DFT results

| formula | symmetry | functional | field gradient Vzz (Pt) [×10²¹ V/m²] | field gradient's asymmetry (Pt) |
|---|---|---|---|---|
| CsPtSn2 | No. 63 | r2SCAN | 15.8 | 0.08 |
| SrTiPt2Al | No. 119 | r2SCAN | 29.3 | 0.85 |